AlN(10-10), with one F on each top Al and one H on each top N, band of the antisymmetric Al-N stretch of NH bonded to three Al (7 modes per cell), slab model with a cell area of 0.9 nm² by r²SCAN+rVV10 -> harmonic wavenumber of the band's lowest mode 651 cm-1, harmonic wavenumber of the band's highest mode 657 cm-1
nitrogen on the oxygen site with added fluorine near the interface of a-HfO₂ on a-In₂O₃, distance from interface 1 into the amorphous In₂O₃: 0.6 Å by hybrid DFT (HSE06) (remark: one site in one model; its depth differs with its charge) -> net spin moment (charge state +1) 1 μB, largest Hirshfeld spin of one atom, on N (charge state +1) 0.55 μB